Formula & Symmetry & System & Method & Remark & ΔE$_f$ [eV] \\
\hline
ZnAl6SiN8 & Pm & neutral Al interstitial, 32-atom cell, from the pure elements & LDA & doubtful: it includes the strain energy of another functional's geometry & 6.37 \\
ordered YNi$_4$Ga$_{0.5}$Al$_{0.5}$ & Cmmm & neutral carbon at an interstitial site (C$_\text{i}$), 36-atom host supercell, chemical potentials taken from the elemental phases & r2SCAN & doubtful: it includes the strain energy of another functional's geometry & 1.75 \\
MnNiP & P-62m & neutral P-on-Mn antisite, 27-atom cell, from the pure elements & PET-OMat-S (machine-learned potential) & - & 2.45 \\
SrCu$_2$Ge$_2$ & I4/mmm & neutral germanium vacancy (V$_\text{Ge}$), 25-atom host supercell, chemical potentials taken from the elemental phases & PBEsol & - & 2.05 \\
germanium disulfide & Ibam & neutral sulfur vacancy (V$_\text{S}$), Ge-rich chemical potentials, 36 atoms per supercell, biaxial ε$_∥$ = -2.4% in (001) & SevenNet-0+D3(BJ) (machine-learned potential) & - & 0.85 \\
potassium bismuth sulfide & R$\bar{3}$m & neutral copper at an interstitial site (Cu$_\text{i}$), 28-atom host supercell, chemical potentials taken from the elemental phases & r2SCAN & - & 1.92 \\
NiTi$_2$ & Fm$\bar{3}$m & neutral titanium antisite on the nickel site (Ti$_\text{Ni}$), 24-atom cell, Ti-rich growth conditions & PBE & - & 2.69 \\
ordered In$_{0.4}$Ga$_{0.4}$Al$_{0.2}$N & R3m & neutral indium vacancy (V$_\text{In}$) (site 2 of 2), 40-atom host supercell, chemical potentials taken from the elemental phases & PET-OMat-S (machine-learned potential) & - & 2.69 \\
GaAlO3 & R3c & neutral Ga-on-Al antisite, 40-atom cell, from the pure elements & PBE & doubtful: it includes the strain energy of another functional's geometry & 3.20 \\
Ge$_2$Si$_5$ & P1 & neutral silicon vacancy (V$_\text{Si}$) (site 8 of 10), 28-atom cell, Ge-rich growth conditions & LDA & doubtful: it includes the strain energy of another functional's geometry & 3.45 \\
barium tetrafluorostannate & P4/nmm & neutral tin vacancy (V$_\text{Sn}$), 24-atom host supercell, chemical potentials taken from the elemental phases & vdW-DF-cx & - & 2.56 \\
wurtzite CdSe & P63mc & neutral Se vacancy, 36-atom cell, Cd-rich & MACE-MPA-0 (machine-learned potential) & - & 1.42 \\
InGa$_5$As$_6$ & Pmm2 & neutral gallium vacancy (V$_\text{Ga}$) (site 1 of 3), 24-atom host supercell, chemical potentials taken from the elemental phases & PBE+D3 & doubtful: it includes the strain energy of another functional's geometry & 3.06 \\
ordered Sn$_{0.75}$Ge$_{0.25}$O$_2$ & Pmmm & neutral oxygen vacancy (V$_\text{O}$) (site 3 of 4), 24-atom host supercell, chemical potentials taken from the elemental phases & PBEsol & - & 4.11 \\
Nb2CAs MAX phase & P63/mmc & neutral C vacancy, 32-atom cell, from the pure elements & vdW-DF-cx & doubtful: it includes the strain energy of another functional's geometry & 2.19 \\
VMoN$_2$ & P$\bar{6}$m2 & neutral vanadium vacancy (Vac$_\text{V}$), 32-atom host supercell, chemical potentials taken from the elemental phases & PW91 & doubtful: it includes the strain energy of another functional's geometry & 2.85 \\